* Zn(dmap) adsorbed on Ni(111), dmap: 1-dimethylamino-2-propoxide: rev-vdW-DF2 shortest bond from adsorbate Zn to surface Ni 2.32 Å, shortest bond from adsorbate O to surface Ni 1.98 Å, longest C-C bond length within the adsorbate 1.53 Å, C-O bond length within the adsorbate 1.44 Å, Zn-N bond length within the adsorbate 2.11 Å, longest C-N bond length within the adsorbate 1.49 Å